DFT results

When hexagonal MgIrGa (space group P-6m2) is calculated with r²SCAN, the average Bader volume of Mg is 5.5 Å3, the average Bader volume of Ir is 26.4 Å3 and the average Bader volume of Ga is 15.7 Å3.
We ran r²SCAN on orthorhombic VCr₅Mn₆ (space group Cmmm) and found that its average Bader volume of V is 12.2 Å3, its average Bader volume of Cr is 13.7 Å3 and its average Bader volume of Mn is 14.6 Å3.
When monoclinic Mg₂CuAgAs₂ (space group Pm) is calculated with r²SCAN, the average Bader volume of Mg is 6.3 Å3, the average Bader volume of Cu is 17.2 Å3, the average Bader volume of Ag is 23.5 Å3 and the average Bader volume of As is 28.9 Å3.
When orthorhombic GaPoI (space group Pnnm) is calculated with r2SCAN+rVV10, the average Bader volume of Ga is 19.4 Å3, the average Bader volume of Po is 40.9 Å3 and the average Bader volume of I is 46.8 Å3.
We ran r2SCAN+rVV10 on monoclinic EuSb₂F₁₂ (space group C2) and found that its average Bader volume of Eu is 18.9 Å3, its average Bader volume of Sb is 8.5 Å3 and its average Bader volume of F is 15.5 Å3.
When PtGe13Si17P (space group Pm) is calculated with r²SCAN, the average Bader volume of Pt is 28.6 Å3, the average Bader volume of Ge is 22.5 Å3, the average Bader volume of Si is 19.1 Å3 and the average Bader volume of P is 23.8 Å3.
When ScPd3 (space group P63/mmc) is calculated with r²SCAN, the average Bader volume of Sc is 9.9 Å3 and the average Bader volume of Pd is 17.8 Å3.
When cubic Sr₃Ni₄Zn₄ (space group I-43m) is calculated with r²SCAN, the average Bader volume of Sr is 19.6 Å3, the average Bader volume of Ni is 16.8 Å3 and the average Bader volume of Zn is 21.7 Å3.
When rhombohedral C₉H₁₂F₉OP (space group R3c) is calculated with r2SCAN+rVV10, the average Bader volume of C is 7.3 Å3, the average Bader volume of H is 6.1 Å3, the average Bader volume of P is 4.9 Å3, the average Bader volume of O is 19.0 Å3 and the average Bader volume of F is 15.2 Å3.
We ran r²SCAN on orthorhombic BaLu₂O₄ (space group Pnma) and found that its average Bader volume of Ba is 21.7 Å3, its average Bader volume of Lu is 12.0 Å3 and its average Bader volume of O is 14.5 Å3.
We ran r2SCAN+rVV10 on monoclinic CdPuCl₆ (space group C2/m) and found that its average Bader volume of Cd is 15.7 Å3, its average Bader volume of Pu is 18.0 Å3 and its average Bader volume of Cl is 30.8 Å3.
We ran r2SCAN+rVV10 on tetragonal FrLiMgTe₂ (space group I-4m2) and found that its average Bader volume of Fr is 44.2 Å3, its average Bader volume of Li is 3.9 Å3, its average Bader volume of Mg is 7.4 Å3 and its average Bader volume of Te is 57.0 Å3.